monoclinic Co4SiP3 [#6], (10-1) slab
functional: r²SCAN
remark: on the P side of (10−1), next to Co, at a higher saddle than the lowest, with the bond at 1.09 Å
transition-state (TS) energy for H2 splitting at the r2SCAN level: -0.16 eV